* Cs3Tb2Br9 (R-3c, #167), temp. 300 K: r²SCAN+rVV10 force from third-order IFCs as % of that from second-order IFCs at classical thermal displacements 24, percentage contribution of four-phonon processes to the scattering of heat-carrying phonons 21, percent of lattice heat conduction due to interband phonon tunneling 40